Computed values

## wurtzite AlN, Al on the N site, charge +1, spin 3/2, about C3v symmetry, nucleus: N with 4 Al at 1.86 to 1.91 Å, 3.19 Å from the atom with the most spin, mean of 6 alike
DD-PBE0 on HSE06 geometries results
isotropic part of the nitrogen-14 hyperfine tensor: 5.26 MHz
¹⁴N anisotropic hyperfine constant b (A∥ = a + 2b): 1.05 MHz
∫(ρ↑ − ρ↓) dV over the atom's Voronoi cell: 0.061 electrons

## SiC (space group F-43m), carbon recoil atom, E_recoil = 20.6 eV, single run, T = 0 K, N = 184 atoms, CN = 4 (Si), PKA direction [0.17 -1 0.01], 48° off the PKA→Si bond vector, impact parameter b = 0.7 Å to C 4.3 Å ahead
RPBE on r²SCAN geometries results
remark: not checked against measurements
trajectory's peak potential energy above that of the defect-free crystal: 17.16 eV

## polar Pca2₁ phase of Hf0.5Zr0.5O2 with 12.5 cat.% Al and 12.5 cat.% Nb, no applied stress, one SQS realization with cell contents Hf12Zr12Al4Nb4O64
LDA results
⟨ε^S⟩, static relative permittivity: 24.9
εaa(0) at fixed strain, a being the long axis: 20.1
constant-strain static dielectric constant, b-axis component: 27.3
static dielectric constant parallel to the polarization axis c at constant strain: 27.2

## diamond cubic Si, substitutional Te complexed with N at an interstitial site, q = +1, point group Cs
r2SCAN results
average distance between the defect N and its 3 neighbouring Si atoms in a supercell of 64 lattice sites sampled at a single k-point: 1.731 angstrom
total spin magnetic moment: 0 μ_B

## amorphous-phase Si2N2O, reaction Si-N + NH3 → Si-NH2 + H-N of one molecule with one Si-N bond, one site selected as typical, initial bond length 1.69 Å, attacked Si linked to 1 O and 3 N, leaving-group N to 3 Si at 90° and 156° to the bond being broken
rev-vdW-DF2 on r²SCAN+rVV10 geometries results
remark: barely checked against measurements; a learned potential made the glass; probably about 0.2 eV too low, to judge by coupled cluster on molecules; the attacked bond doesn't fully break; a higher saddle may lie on the way
transition-state energy relative to the gas-phase molecule and pristine glass: 2.41 eV
energy barrier relative to the most stable pre-reaction complex at the bond: 1.47 eV

## CuAu-ordered Ga0.5Al0.5As (space group P-4m2), Zr substituting for Ga, alloy with an ordered atomic arrangement
HSE06 results
Zr–As nearest-neighbour bond length for charge +1: 2.58 angstrom
off-center displacement of Zr (charge state +1): 0.04 angstrom
Zr–As nearest-neighbour bond length for charge 0: 2.59 angstrom
off-center displacement of Zr (charge state 0): 0.03 angstrom

## Nb-doped 2H-MoTe2 (P63/mmc) with 3.12% of Mo sites substituted (4.1×10²⁰ cm⁻³), bulk layered structure, periodically repeated neutral impurities, r2SCAN+rVV10 lattice of the pure host, spin-orbit coupling not included
TASK on r²SCAN+rVV10 geometries results
remark: the same calculation in HSE06 missed its lab check
calculated ΔEg on doping (host-like band edges): -0.024 eV

## 3R-MoS2 (space group R3m), N at an interstitial site
DD-RSH-CAM results
remark: a lower state may be missing; this method missed its lab check on levels
0–0 transition energy for electron capture starting from charge state 0: 0.77 eV
dFC (electron capture, initial charge state 0): 0.05 eV
vertical emission energy for radiative electron capture by the 0 state: 0.72 eV
emission bandwidth at 300 K for electron capture by a center of charge 0: 0.12 eV